slab model of the tetragonal ZrO2 (101) surface (P42/nmc, free-standing, 6 cation layers), indexed on a 3.6 × 3.6 × 5.2 Å cell, with 2 H2O taken up on each face, doped with 1 Si for Zr per 45 Å² cell, dopants in the outermost cation layer | PBEsol on r2SCAN+rVV10 geometries (remark: not checked against measurements) | Si substitution energy referenced to α-cristobalite (taken up) and monoclinic ZrO2 (given off) 0.180 eV per Si